Calculated properties

Q: What does GGA-PBEsol give for Ti2Zr2GeSi [P4mm]?
A: The cell volume per atom is 18 Å³ per atom.

Task: estimate the r2SCAN+D4 result for BSiPN<sub>4</sub> [R3, #146].
Answer: cell volume per atom 12 Å³ per atom

Task: estimate the r²SCAN result for RbScHgBr<sub>6</sub> [P312, #149].
Answer: cell volume per atom 37 Å³ per atom

Q: What does r²SCAN give for PbGe<sub>2</sub> [P-3m1, #164]?
A: The cell volume per atom is 29 Å³ per atom.

Q: What does GGA-PBEsol give for MnTiF<sub>6</sub> [Fm-3m, #225] (under uniaxial strain of -1% in the [111] direction)?
A: The cell volume per atom is 15 Å³ per atom.

Q: What does MACE-MPA-0 (machine-learned potential) give for TaNb<sub>3</sub>Mo<sub>3</sub>Pt [Pmmm, #47]?
A: The cell volume per atom is 17 Å³ per atom.

Q: What does r2SCAN+SOC give for In4AlP4Bi [Imm2]?
A: The cell volume per atom is 27 Å³ per atom.

Task: estimate the r2SCAN+rVV10 result for Ni<sub>3</sub>Ag<sub>3</sub>Sn<sub>2</sub> [P-6m2, #187].
Answer: cell volume per atom 15 Å³ per atom

Q: What does r2SCAN+rVV10 give for ThCdNAs [R-3m, #166]?
A: The cell volume per atom is 21 Å³ per atom.

Q: What does r2SCAN+SOC give for GeSi<sub>3</sub>C<sub>6</sub> [Cm, #8] (P = 15 GPa)?
A: The cell volume per atom is 9 Å³ per atom.

Task: estimate the GGA-PBEsol result for La<sub>3</sub>CuNi [Cmcm, #63].
Answer: cell volume per atom 25 Å³ per atom

Task: estimate the r2SCAN+D3(BJ)-ATM result for Zn<sub>2</sub>GeTe<sub>4</sub> [I-42m, #121].
Answer: cell volume per atom 30 Å³ per atom

Q: What does EAM (force field) give for AgCu<sub>5</sub> [P4/mmm, #123] (under uniaxial strain of +1.5% in the [110] direction)?
A: The cell volume per atom is 13 Å³ per atom.

Q: What does r2SCAN+rVV10 give for MnCdZnO<sub>3</sub> [P-3m1, #164] (remark: not the ground state)?
A: The cell volume per atom is 11 Å³ per atom.

Task: estimate the PET-OMat-S (machine-learned potential) result for BaLaAgS<sub>3</sub> [Cmcm, #63].
Answer: cell volume per atom 27 Å³ per atom

Task: estimate the HISS result for AgCuTl<sub>2</sub>S<sub>4</sub> [I-42m, #121].
Answer: cell volume per atom 24 Å³ per atom